Calculated properties

Within rev-vdW-DF2, the CH3OH* → CH2OH* + H* step on the (0001) facet of Ru precovered with 1.3 DMBD per nm² (1.59 nm² cell, dmbd: 2,3-dimethylbutadiene) (remark: this method missed its lab check on clean surfaces' barriers; any barrier to entering the layer is left out) is found to have an energy of the transition state relative to the gas-phase reactant of 0.05 eV.
the reaction Mo(CH2CHCH2)Cp(CO)2* → Mo(CH2CHCH2)(CO)2* + (Cp)* on Mo(321) precovered with 10.8 NH per nm² (1.67 nm² cell) was studied in rev-vdW-DF2 (remark: this method missed its lab check on clean surfaces' barriers; the path may rise further; only an estimate, as no saddle converged), where its energy of the transition state relative to the gas-phase reactant equals 1.24 eV.
the reaction Ir(MeCp)(cod)* → Ir(cod)* + (MeCp)* on Ir(211) precovered with 7.7 O per nm² (1.82 nm² cell, cod: 1,5-cyclooctadiene) was studied in RPBE//rev-vdW-DF2, where its energy of the transition state relative to the gas-phase reactant equals 1.79 eV.